{"formula": "S2Se4TeZn7", "sg": "Cm", "case": "+1.8% shear strain between [001] and [010]", "xc": "DFT-r2SCAN", "E_strain [meV per atom]": 0.959, "shear stress τ [GPa]": 0.758}